Within PBEsol, a substitutional Zr impurity at the Ta site in TaWMoCo$_9$ (#160) (1 in every 4 substituted) is found to have an average DOS within approximately ±0.4 eV of the Fermi level of 0.939 states/eV per atom.